Calculated properties

Formula  Space group  Case  experiment  Functional  Result
Cs2SiF6  Fm-3m  -  refractive index 1.391 (cubic, at 589 nm)  G0W0+BSE  EB of the lowest-lying direct exciton 1.655 eV; index of refraction n at a wavelength of 589 nm accounting for electron-hole attraction 1.423
YInTa2O8  P2  at the lattice parameters of LaYTa2O8  -  HSE06+BSE  EB of the lowest-lying direct exciton 0.648 eV; reflectance at 589 nm 14.20 %; refractive index at a wavelength of 589 nm 2.209